First-principles data

* parawollastonite-type CdSiO3, +2% [010] uniaxial strain: r2SCAN m_e* 0.39 m_0
* CrNa3H6 in C2/m, monoclinic, under biaxial strain of -1.5% in the (001) plane: r2SCAN maximum local spin moment 2.976 μ_B, median optical transition energy E_med 6.802 eV, ΔE vs. the undeformed cell 1.155 meV per atom, avg. in-plane stress (+ = tension) -1.071 GPa